Computed values

barium iron tantalate [Fm$\bar{3}$m], Sn$_{Fe}$, 1 out of 4; DFT (PBEsol) (remark: not the ground state); substitutional energy: -1.29 eV
L12 Rh$_{3}$V, Zr$_{V}$, 1 out of 8; vdW-DF-cx (remark: doubtful: it includes the strain energy of another functional's geometry); substitutional energy: -1.10 eV
BaIrO3 [C2/c], K substituting for Ba (10-fold site), 1 in 6; SOGGA (remark: doubtful: it includes the strain energy of another functional's geometry); substitutional energy: 2.95 eV
Cu$_{2}$SiO$_{3}$ [Cmc2$_{1}$], Ga$_{Si}$, 1 out of 6; r²SCAN+D3(BJ)-ATM; substitutional energy: 3.32 eV
Bi$_{4}$As$_{3}$ [R$\bar{3}$m], Sb$_{Bi}$ (3-fold site), 1 out of 16; DFT (LDA) (remark: doubtful: it relaxed to a cell whose proportions differ from the given one's by over 8%); substitutional energy: 0.02 eV
ε-tantalum nitride [P$\bar{6}$2m], Ni$_{Ta}$ (6-fold site), 1 out of 18; SevenNet-l3i5 (machine-learned potential); substitutional energy: 4.15 eV
cadmium selenide [Pmmn], P$_{Se}$ (site 1 of 2), 1 out of 12; DFT (PBEsol); substitutional energy: 1.91 eV
Cd$_{4}$Mg$_{3}$S$_{6}$Se [Cm], As$_{S}$ (site 2 of 6), 1 out of 12; DFT (r2SCAN); substitutional energy: 3.23 eV
2H-gallium phosphide, Rh$_{Ga}$, 1 out of 18; DFT (PBEsol); substitutional energy: 1.52 eV
BeB$_{2}$C$_{2}$ [Pmmn], Al$_{B}$ (site 3 of 3), 1 out of 16; MACE-MPA-0 (machine-learned potential); substitutional energy: 2.82 eV
AlNi$_{2}$V [Fm$\bar{3}$m], Hg$_{Al}$, 1 out of 8; MACE-MPA-0 (machine-learned potential); substitutional energy: 2.02 eV
InCu$_{2}$SeS$_{2}$ [Cc], As$_{Se}$, 1 out of 6; hybrid DFT (HSE06); substitutional energy: 1.07 eV
AlAuScLi [F$\bar{4}$3m], Lu$_{Sc}$, 1 out of 8; optPBE-vdW; substitutional energy: 0.25 eV
Sc6GeS5 [C2/m], P substituting for S (site 3 of 3), 1 in 20; r²SCAN+rVV10; substitutional energy: 0.70 eV
In3Ga5P2Sb6 [Pmm2], Se substituting for P (next to 2 Ga and 2 In), 1 in 4; DFT (r2SCAN); substitutional energy: -0.13 eV
VNb$_{2}$CN$_{2}$ [P3m1], S$_{C}$ (6-fold site), 1 out of 8; DFT (PBEsol); substitutional energy: 1.25 eV
Na$_{2}$KSbCl$_{6}$ [R3], Sr$_{Na}$ (site 1 of 2), 1 out of 8; PBEsol+D3 (remark: doubtful: it includes the strain energy of another functional's geometry); substitutional energy: -0.85 eV
AuCu5Sn6 [R-3], In substituting for Sn, 1 in 12; optB88-vdW (remark: doubtful: it includes the strain energy of another functional's geometry); substitutional energy: -0.23 eV
Sn$_{4}$AgPd$_{2}$ [R$\bar{3}$m], Sb$_{Sn}$ (10-fold site), 1 out of 16; DFT (r2SCAN); substitutional energy: 0.19 eV
PdHf [Cmcm], Zn$_{Pd}$, 1 out of 12; DFT (PBEsol); substitutional energy: 1.24 eV
Y2Si2O7 [P21/m], Cd substituting for Y, 1 in 8; DFT (r2SCAN); substitutional energy: 9.27 eV
GeAs$_{2}$Te$_{4}$ [R$\bar{3}$m], I$_{Te}$ (6-fold site), 1 out of 16; hybrid DFT (HSE06) (remark: doubtful: it includes the strain energy of another functional's geometry); substitutional energy: 0.39 eV
Al$_{2}$CuIr$_{2}$CrZr$_{2}$ [P$\bar{4}$m2], Pt$_{Ir}$ (site 2 of 2), 1 out of 8; MACE-MPA-0 (machine-learned potential); substitutional energy: -0.28 eV
NaFeH3 [P63/mmc], Cr substituting for Fe, 1 in 6; SevenNet-l3i5 (machine-learned potential); substitutional energy: -0.18 eV
La6RuIr2Rh [R3], Y substituting for La (site 2 of 2), 1 in 18; MACE-MPA-0 (machine-learned potential); substitutional energy: 0.01 eV
GaMg$_{3}$Ca$_{2}$ [R$\bar{3}$m], Sn$_{Ga}$, 1 out of 4; DFT (PBEsol); substitutional energy: -0.56 eV
NiAs-type PtSn [P63/mmc], Ti substituting for Pt, 1 in 16; vdW-DF2 (remark: doubtful: it includes the strain energy of another functional's geometry); substitutional energy: 0.47 eV
Ga$_{3}$V [I4/mmm], Hg$_{Ga}$ (site 2 of 2), 1 out of 27; AM05 (remark: doubtful: it includes the strain energy of another functional's geometry); substitutional energy: 0.11 eV
Pd$_{5}$ScTe [P4/mmm], I$_{Te}$, 1 out of 4; r²SCAN+SOC (remark: doubtful: it includes the strain energy of another functional's geometry); substitutional energy: 1.28 eV
NbTaSc$_{2}$O$_{8}$ [C2], N$_{O}$ (site 4 of 4), 1 out of 32; vdW-DF-C09 (remark: doubtful: it includes the strain energy of another functional's geometry); substitutional energy: 5.15 eV
PuGa6 [P4/nbm], Cd substituting for Ga (5-fold site), 1 in 24; DFT (PBEsol) (remark: not the ground state); substitutional energy: 0.81 eV
Cu$_{3}$MgCa$_{2}$As$_{4}$ [C222], Co$_{Cu}$ (4-fold site), 1 out of 9; hybrid DFT (HSE06) (remark: doubtful: it includes the strain energy of another functional's geometry); substitutional energy: 0.15 eV